First-principles data

## α-B2O3, +3% [0001] uniaxial strain
r2SCAN meta-GGA results
energy relative to the unstrained cell: 0.808 meV/atom
uniaxial stress, positive in tension: 1.500 GPa

## CaAuGa6 in P4/mmm
DFT (PBEsol) results
volume: 19.6 Å³/atom

## Zn3STe2 in I212121
DFT (PBEsol) results
volume: 22.5 Å³/atom

## W2RuPt2Si4 in P3m1, trigonal
r2SCAN meta-GGA results
elastic constant C33: 290.8 GPa
elastic constant C44: 20.72 GPa
Poisson's ratio (Hill average): 0.408
longitudinal speed of sound in a polycrystal: 4.773 km/s
transverse speed of sound in a polycrystal: 1.882 km/s
elastic Debye temperature: 249.7 K

## In3AuSb4 in P4/mmm, tetragonal
DFT (PBEsol) results
density of states within about 0.2 eV of the Fermi level: 0.519 states/eV per atom

## CdGa2PbAs4 in I-42m, tetragonal
r2SCAN meta-GGA results
elastic constant C44: 39.72 GPa
Poisson's ratio (Hill average): 0.278
longitudinal speed of sound in a polycrystal: 4.076 km/s
transverse speed of sound in a polycrystal: 2.261 km/s
elastic Debye temperature: 252.4 K

## Ta2Nb2CrN5 in P-6m2
r2SCAN meta-GGA results
density: 10.70 g/cm³
mean distance to the nearest neighbour: 2.186 Å
lattice constant a: 2.922 Å
lattice constant c: 14.06 Å
mean distance from the Cr site to its 6 nearest neighbours: 2.121 Å

## FePt5Zn4 in P4/mmm
DFT (PBEsol) results
remark: without LO-TO splitting
top optical phonon: 257 cm-1